[r2SCAN] O-site vacancy in amorphous quaternary Al–Sn–Zn–O, Al:Sn:Zn = 1:2:4 (remark: a learned potential made the glass; not checked against measurements; the RPA puts such levels lower in energy): standard deviation among sites of the thermodynamic charge transition level (+2/0) = 0.31 eV, site-to-site standard deviation of the +2/0 thermodynamic transition level, allowing any energy-lowering hop in each charge state = 0.26 eV, standard deviation over sites of the +2/0 transition level, both charges at one site = 0.33 eV
[ωB97X-D3(BJ)] gas-phase VCl4···Zn(C2H5)2 adduct formed prior to ligand exchange to V(C2H5)Cl3 and Zn(C2H5)Cl, calculated as a doublet: ΔS(298 K, 1 bar) relative to separated reactants = -158.6 J/(mol K), Hirshfeld charge of the first reactant fragment = 0.12 e, net spin population on the first reactant fragment = 1.00
[optB88-vdW//rev-vdW-DF2] the reaction 22/5 Ti5Si3(s) + Si2Cl6(g) → 19/5 Ti5Si4(s) + 3 TiCl2(s) (remark: not checked against measurements): reaction energy from total electronic energies = -6.50 eV, reaction Gibbs energy at 200 °C with all gaseous species at partial pressures of 1 bar = -4.98 eV, reaction Gibbs energy at 300 °C with all gaseous species at partial pressures of 1 bar = -4.68 eV, reaction Gibbs energy at 400 °C with all gaseous species at partial pressures of 1 bar = -4.38 eV
[PBEsol] Si at the Σ3 (112)[1-10] symmetric tilt grain boundary (coherent twin) in bcc W, 1.36 solute atoms/nm² (remark: the same calculation in r2SCAN missed its lab check): energy change on moving the solute from its most stable bulk W site to the most stable segregation site (negative if bound) = -0.34 eV
[HSE06 (relaxed in HSE06)] F interstitial in amorphous Ga-Zn-O (Ga:Zn = 2:1), at a site where it rests at charge -1 as a fluoride ion, with F bonded to Ga at 1.84 Å, Fermi level at the conduction band minimum, against ½F2 (remark: a learned potential made the glass; not checked against measurements; one site in one model): energy of formation for charge state -1 = -3.25 eV
[optB86b-vdW on r²SCAN geometries] NiSi2 [Fm-3m], Rh-for-Si substitution (remark: not checked against measurements; may not be converged with the cell's size): Rh impurity formation energy, referenced to bulk Rh and bulk Si = -0.89 eV
[RPBE ΔSCF on r²SCAN+rVV10 geometries] bare Cu(111) slab, C atom (in C8H24N4Ta; bonded to 3 H and N; one of 8 alike) of the adsorbed product of the step Ta(NMe2)5 → Ta(NMe2)4* + NMe2*, surface concentration Γ = 1.14 nm⁻² (remark: not checked against measurements; the product may have lower forms; the hole is probably overscreened in this small cell): C 1s XPS chemical shift vs. C bonded to 3 H and N in gas-phase Ta[N(CH3)2]5 (adsorbate-free surface work function added) = 0.25 eV
[HSE06] an O vacancy near the interface of orthorhombic HfO2(100) on amorphous SiO2, 5.8 Å into the orthorhombic HfO2 from interface 1, at a site bonded to 3 Hf (remark: one site in one model; this method missed its lab check): position of the +2/+1 level above the valence-band top of orthorhombic HfO2 = 3.67 eV, E_CBM(orthorhombic HfO2) − ε(+2/+1) = 2.36 eV, E(+2/+1) − EV, with EV of amorphous SiO2 = 4.25 eV, trap level (+2/+1) below EC of a-SiO2 = 3.22 eV, position of the +1/0 level above the valence-band top of orthorhombic HfO2 = 4.10 eV, E_CBM(orthorhombic HfO2) − ε(+1/0) = 1.93 eV